DFT results

We ran PET-MAD-S 1.6+D3(BJ) (machine-learned potential) on Hf$_{2}$PtS$_{5}$Se (No. 156) (+1% axial strain in the [1-100] direction) and found that its energy relative to the unstrained structure is 0.889 meV atom⁻¹ and its uniaxial stress σ (positive in tension) is 1.355 GPa. When orthorhombic AgAlO$_{2}$ (+1.5% axial strain in the [001] direction) is calculated with r2SCAN, the energy relative to the unstrained structure is 1.037 meV atom⁻¹ and the uniaxial stress σ (positive in tension) is 1.810 GPa. When α-Al$_{4}$C$_{4}$Si (ε$_{biax}$ = -1.5% in the (0001) plane) is calculated with PBEsol, the energy relative to the unstrained structure is 7.675 meV atom⁻¹ and the average in-plane stress (tensile positive) is -7.532 GPa. We ran PET-MAD-S 1.6+D3(BJ) (machine-learned potential) on Sr5MgO6 (C2/m) (+3% biaxial strain in the (100) plane) and found that its energy relative to the unstrained structure is 16.38 meV atom⁻¹ and its average in-plane stress (tensile positive) is 5.364 GPa. We ran r2SCAN+D4 on rock salt GaN (ε$_{biax}$ = +4.5% in the (110) plane) and found that its energy relative to the unstrained structure is 62.41 meV atom⁻¹ and its average in-plane stress (tensile positive) is 22.20 GPa. When Ba$_{4}$SSe$_{3}$ (No. 65) (ε$_{biax}$ = -2.4% in the (100) plane) is calculated with r2SCAN+SOC, the energy relative to the unstrained structure is 10.38 meV atom⁻¹ and the average in-plane stress (tensile positive) is -1.998 GPa. We ran PET-MAD-S 1.6 (machine-learned potential) on MoO$_{6}$Zn$_{3}$ (No. 146) (ε$_{biax}$ = +1% in the (0001) plane) and found that its energy relative to the unstrained structure is 1.574 meV atom⁻¹ and its average in-plane stress (tensile positive) is 2.263 GPa. When CdLi$_{2}$SSe$_{2}$SiTe (No. 8) (ε$_{biax}$ = +2.4% in the (001) plane) is calculated with PBEsol, the energy relative to the unstrained structure is 4.363 meV atom⁻¹ and the average in-plane stress (tensile positive) is 1.182 GPa.